{"formula": "AsLa4Se3", "sg": "No. 65", "xc": "r²SCAN+rVV10", "formation energy [eV/atom]": -2.20}
{"formula": "Li8TaO6", "sg": "P-1", "xc": "r²SCAN shifted to the HSE06 gap", "refractive index at 589 nm (at 53° from b)": 1.91, "refractive index at 589 nm (at 34° from c)": 1.99, "refractive index at 589 nm (at 25° from a)": 2.10}